crystal	space group	expt.	functional	result
Ba2LuS3Br	P4/nmm	-	r2SCAN+rVV10 shifted to the HSE06 gap	zero-frequency electronic refractive index 2.15; ε_inf 4.61; index of refraction at 589 nm 2.24; optical birefringence (λ → ∞) 0.007; optical birefringence at 589 nm 0.019; Abbe no. 17
C20H14Cl6Hg3N4	P-1, #2	-	r2SCAN+rVV10 shifted to the HSE06 gap	zero-frequency electronic refractive index 1.99; ε_inf 3.96; index of refraction at 589 nm 2.16; optical birefringence (λ → ∞) 0.517; optical birefringence at 589 nm 0.787; direct absorption onset at α = 1 μm⁻¹ 2.69 eV
LiMnTiO4	C2/c	-	r2SCAN+U shifted to the HSE06 gap	zero-frequency electronic refractive index 2.12; ε_inf 4.48; index of refraction at 589 nm 2.21; optical birefringence (λ → ∞) 0.222; optical birefringence at 589 nm 0.258; Abbe no. 13
C14H16MnN2O6	P21/c	-	r2SCAN+rVV10 shifted to the HSE06 gap	zero-frequency electronic refractive index 1.68; ε_inf 2.83; index of refraction at 589 nm 1.71; optical birefringence (λ → ∞) 0.165; optical birefringence at 589 nm 0.182; Abbe no. 34
CrV3Sb2(PO4)6	P1, #1	-	r2SCAN+U shifted to the HSE06 gap	zero-frequency electronic refractive index 1.80; ε_inf 3.22; index of refraction at 589 nm 1.83; optical birefringence (λ → ∞) 0.090; optical birefringence at 589 nm 0.097; Abbe no. 30
GeSb2Te4	Pbam, #55	GeSb2Te4 (rock salt, Fm-3m): refractive index = 3.6 (film, at 650 nm)	r2SCAN+rVV10 shifted to the HSE06 gap	zero-frequency electronic refractive index 4.27; ε_inf 18.3; index of refraction at 589 nm 4.52; optical birefringence (λ → ∞) 0.463; optical birefringence at 589 nm 0.189; direct absorption onset at α = 1 μm⁻¹ 1.04 eV
CdCrO4	Cmcm	-	r2SCAN shifted to the HSE06 gap	zero-frequency electronic refractive index 2.10; ε_inf 4.41; index of refraction at 589 nm 2.19; optical birefringence (λ → ∞) 0.023; optical birefringence at 589 nm 0.028; Abbe no. 15
C8H7N9O8	P-1, #2	-	r2SCAN+rVV10 shifted to the HSE06 gap	zero-frequency electronic refractive index 1.79; ε_inf 3.20; index of refraction at 589 nm 1.84; optical birefringence (λ → ∞) 0.257; optical birefringence at 589 nm 0.293; Abbe no. 18
RbPuBr6	C2/m, #12	-	r2SCAN+rVV10 shifted to the HSE06 gap	zero-frequency electronic refractive index 2.26; ε_inf 5.12; index of refraction at 589 nm 2.43; optical birefringence (λ → ∞) 0.110; optical birefringence at 589 nm 0.113; direct absorption onset at α = 1 μm⁻¹ 1.13 eV
CsSr2GaO4	Cmcm, #63	-	r2SCAN shifted to the HSE06 gap	zero-frequency electronic refractive index 1.81; ε_inf 3.28; index of refraction at 589 nm 1.84; optical birefringence (λ → ∞) 0.016; optical birefringence at 589 nm 0.017; Abbe no. 36
Na3Li2SbO5	C2/m	-	r2SCAN shifted to the HSE06 gap	zero-frequency electronic refractive index 1.69; ε_inf 2.87; index of refraction at 589 nm 1.72; optical birefringence (λ → ∞) 0.007; optical birefringence at 589 nm 0.010; Abbe no. 32
C12H16N2NiO8	P-1, #2	-	r2SCAN+rVV10 shifted to the HSE06 gap	zero-frequency electronic refractive index 1.73; ε_inf 2.98; index of refraction at 589 nm 1.76; optical birefringence (λ → ∞) 0.328; optical birefringence at 589 nm 0.362; Abbe no. 31
LaTiSbO6	P312, #149	-	r2SCAN shifted to the HSE06 gap	zero-frequency electronic refractive index 1.99; ε_inf 3.95; index of refraction at 589 nm 2.03; optical birefringence (λ → ∞) 0.064; optical birefringence at 589 nm 0.070; Abbe no. 32
RbNiCr2O8	P-3	-	r2SCAN+U shifted to the HSE06 gap	zero-frequency electronic refractive index 2.20; ε_inf 4.86; index of refraction at 589 nm 2.51; optical birefringence (λ → ∞) 0.205; optical birefringence at 589 nm 0.549; direct absorption onset at α = 1 μm⁻¹ 2.03 eV
K2CoCl2F4	C2/m, #12	-	r2SCAN+U shifted to the HSE06 gap	zero-frequency electronic refractive index 1.82; ε_inf 3.29; index of refraction at 589 nm 1.97; optical birefringence (λ → ∞) 0.378; optical birefringence at 589 nm 0.611; direct absorption onset at α = 1 μm⁻¹ 2.80 eV
Gd2Ge2O7	P1, #1	Gd2Ge2O7 (phase not stated): refractive index = 1.922	r2SCAN shifted to the HSE06 gap	zero-frequency electronic refractive index 1.88; ε_inf 3.53; index of refraction at 589 nm 1.91; optical birefringence (λ → ∞) 0.013; optical birefringence at 589 nm 0.014; Abbe no. 48
Na2Sc2VO6	C2/m, #12	-	r2SCAN+U shifted to the HSE06 gap	zero-frequency electronic refractive index 1.90; ε_inf 3.63; index of refraction at 589 nm 1.95; optical birefringence (λ → ∞) 0.215; optical birefringence at 589 nm 0.240; Abbe no. 27
RaCuSi2O6	I4/mmm	-	r2SCAN shifted to the HSE06 gap	zero-frequency electronic refractive index 1.67; ε_inf 2.80; index of refraction at 589 nm 1.69; optical birefringence (λ → ∞) 0.040; optical birefringence at 589 nm 0.047; Abbe no. 48
Na3Li3V2F12	R-3c, #167	-	r2SCAN+U shifted to the HSE06 gap	zero-frequency electronic refractive index 1.42; ε_inf 2.01; index of refraction at 589 nm 1.43; Abbe no. 76; direct absorption onset at α = 1 μm⁻¹ 7.26 eV; calculated absorption threshold measured from the band-gap energy 3.61 eV
Cu3(P2O7)2	P-1	-	r2SCAN shifted to the HSE06 gap	zero-frequency electronic refractive index 2.28; ε_inf 5.21; index of refraction at 589 nm 3.31; optical birefringence (λ → ∞) 0.982; optical birefringence at 589 nm 2.623; direct absorption onset at α = 1 μm⁻¹ 1.89 eV
K3TbCl6	P21/c	-	r2SCAN+rVV10 shifted to the HSE06 gap	zero-frequency electronic refractive index 1.62; ε_inf 2.62; index of refraction at 589 nm 1.64; optical birefringence (λ → ∞) 0.006; optical birefringence at 589 nm 0.006; Abbe no. 45
Co2FePaO6	R3	-	r2SCAN+U shifted to the HSE06 gap	zero-frequency electronic refractive index 2.22; ε_inf 4.93; index of refraction at 589 nm 2.32; optical birefringence (λ → ∞) 0.034; optical birefringence at 589 nm 0.036; Abbe no. 14
Cs2Pm2PuS6	C2/m, #12	-	r2SCAN+rVV10 shifted to the HSE06 gap	zero-frequency electronic refractive index 2.13; ε_inf 4.56; index of refraction at 589 nm 2.27; optical birefringence (λ → ∞) 0.184; optical birefringence at 589 nm 0.276; direct absorption onset at α = 1 μm⁻¹ 2.52 eV
C14H12Br2S3	P21212	-	r2SCAN+rVV10 shifted to the HSE06 gap	zero-frequency electronic refractive index 1.87; ε_inf 3.49; index of refraction at 589 nm 1.92; optical birefringence (λ → ∞) 0.192; optical birefringence at 589 nm 0.215; Abbe no. 23